Calculated properties

- ordered Al$_{0.75}$Ga$_{0.25}$Sb [P-43m]: MS2 (remark: doubtful: it includes the strain energy of another functional's geometry) energy of mixing from GaSb and AlSb in the F-43m structure 1.899 meV/atom
- InSe, Ge substituting for In in a sheet, 1 in 24: DFT (PBE) work function 4.33 eV
- MgGeO$_{3}$ [C2/m]: DFT (PBE) mean electronic relative permittivity 3.403, long-wavelength refractive index (mean over directions) 1.845; vs observed: MgGeO3 (phase not stated): refractive index 1.755 (at 589 nm, middle principal value)
- KMo$_{2}$AgC$_{2}$ [P-6m2], neutral molybdenum monovacancy, 24-atom cell, from the pure elements: DFT (LDA) (remark: doubtful: it includes the strain energy of another functional's geometry) formation energy 2.77 eV
- Mo4SSe7 [P3m1], Cl substituting for Se (site 7 of 7), 1 in 21: DFT (LDA) (remark: doubtful: it includes the strain energy of another functional's geometry) substitution energy 0.42 eV
- La2SeO6 [C2/c]: AM05 mean electron effective mass 0.71 m_e
- MnO, film with its surfaces parallel to the (001) planes, about 11 Å thick: DFT (LDA) (remark: not the ground state) work function 3.51 eV
- Ru$_{3}$Rh$_{2}$Al$_{5}$ [C2/m], tin replacing aluminum (next to 4 Rh and 4 Ru), 10% Sn: DFT (PBEsol) lattice constant a 12.73 Å, lattice constant b 4.249 Å, lattice constant c 5.196 Å, mean distance from the doped site to its 8 nearest neighbours 2.630 Å, change in volume per atom 2.418 %
- ordered WS$_{0.25}$Se$_{1.75}$ [P3m1], neutral selenium monovacancy (site 3 of 7), 36-atom cell: HSE06@PBE calculated widest gap near the Fermi level 1.089 eV, calculated gap between filled and empty levels 1.089 eV
- Nb$_{4}$C$_{2}$PS [P-6m2], oxygen replacing carbon, under +2.4% of biaxial strain in the (0001) plane, 1 in 8: DFT (PBE) lattice constant a 3.382 Å, lattice constant c 11.44 Å, mean distance from the doped site to its 6 nearest neighbours 2.443 Å, change in volume per atom 0.411 %
- In$_{3}$PSb$_{2}$ [Pmm2]: DFT (r2SCAN) volume 31.8 Å³/atom
- scheelite-type AgReO$_{4}$, (001) facet, 8.7 Å film: DFT (PBE) electron affinity 5.25 eV
- RuNiAl$_{2}$ [Fm-3m]: DFT (PBE) density of states within about 0.4 eV of the Fermi level 0.362 states/eV per atom
- Sn3GeS2Se6, sheet: DFT (PBEsol) formation energy -0.29 eV/atom
- ordered Cs$_{0.25}$K$_{0.75}$F [Pm-3m]: DFT (PBEsol) volume 21.2 Å³/atom
- PdSe [P4$_{2}$/m]: DFT (PBE) lattice constant a 6.839 Å, lattice constant c 7.009 Å; vs observed: a = 6.727 Å (B34, PdS type)
- CsCl-type CsBr: DFT (PBEsol) volume 38.3 Å³/atom
- orthorhombic MnP, (100) facet, 10.4 Å film: DFT (PBE) surface energy 2.44 J/m2
- TiAu$_{2}$ [I4/mmm], (001) facet, 8.5 Å film: DFT (PBEsol) work function 5.25 eV
- Ti$_{2}$HfCN$_{2}$ [C2]: DFT (r2SCAN) lattice constant a 5.351 Å, lattice constant b 9.319 Å, lattice constant c 3.103 Å, density 8.278 g/cm³, mean distance to the nearest neighbour 2.147 Å, mean distance from Hf to its 6 nearest neighbours 2.216 Å
- NbWS$_{2}$Te$_{2}$ [P-6m2]: PBE+D3(BJ) (remark: doubtful) density of states within about 0.4 eV of the Fermi level 0.530 states/eV per atom
- Si$_{2}$CGe [Pmn2$_{1}$], (100) facet, 9.9 Å film: DFT (PBEsol) mean distance to the nearest neighbour 1.999 Å, distance between the film's outermost nuclei 9.778 Å, shortest distance between two atoms 1.789 Å
- NbWS$_{4}$, ultrathin sheet: DFT (PBEsol) lattice constant a 3.235 Å, lattice constant b 5.617 Å, height between the outermost atoms 3.126 Å
- NbMoSe$_{4}$ [P-6m2], chromium replacing molybdenum, 1 in 4: DFT (LDA) (remark: doubtful) density of states within about 0.4 eV of the Fermi level 0.413 states/eV per atom